Computed values

formula & case & method & remark & result \\
\hline
B diffusion along the Σ13 (31-40)[0001] symmetric tilt grain boundary in hcp Ru & - & RPBE & the same calculation in r2SCAN missed its lab check & E$_{m}$ of interstitial B along [0001] 1.08 eV; E$_{m}$ of interstitial B along [5-720] 2.18 eV \\
interface diffusion of B along the Cu(111)‖3C-SiC(111) coincidence interface (Si-terminated 3C-SiC) & matched at 13:9 surface cells, rotated by 13.9°, SiC strained by -1.4% and -1.4% & DFT-PBEsol & the same calculation in r2SCAN missed its lab check; an idealized interface & E$_{m}$ of interstitial B along [-101] 1.43 eV; E$_{m}$ of interstitial B along [1-21] 1.43 eV \\